Simulation summary

We ran LDA on a (0001) slab of aluminium (~14 Å thick) and found that its vacuum work function is 4.21 eV.
We ran SCAN+rVV10 on the (112̄0) facet of hexagonal Be₂Hf intermetallic (P6/mmm) (9.4 Å thick film) and found that its vacuum work function is 4.42 eV.
When the (101) surface of LaCu2Zn4 (I4/mmm) (8.0 Å film) is calculated with r2SCAN, the vacuum work function is 4.48 eV.
When the (110) surface of Hf2NiAg3 (P4mm) (4.8 Å film) is calculated with PBEsol, the vacuum work function is 4.39 eV.
We ran r2SCAN on the (001) facet of monoclinic RhPt₂Pd₈ intermetallic (C2/m) (17.7 Å thick film) and found that its vacuum work function is 4.91 eV.
When the (100) facet of tetragonal ScTi₂PtN (scandium titanium platinum nitride) (I4/mcm) (5.7 Å thick film) is calculated with PBEsol, the vacuum work function is 3.02 eV.
We ran HSE06 on the (111) surface of Y6Al2C (Fm-3m) (22.1 Å film) and found that its vacuum work function is 3.64 eV.
We ran BLYP on β-zirconium monosilicide(100) surface (7.5 Å thick film) and found that its vacuum work function is 3.66 eV.